First-principles data

Compound  Space group  System  Theory  Result
CoCr$_2$O$_4$  F-43m, No. 216  on the lattice of CoGa2O4  DFT (PBE)  average distance from each atom to its closest neighbor 2.004 Å; average nearest-neighbor distance at the 6-coordinate Cr site 2.018 Å
Ti$_4$Al$_2$CN  P-3m1, No. 164  on the lattice of Zr4Al2CN  DFT (PBEsol)  average distance from each atom to its closest neighbor 2.410 Å; average nearest-neighbor distance at the 3-coordinate Ti site 2.174 Å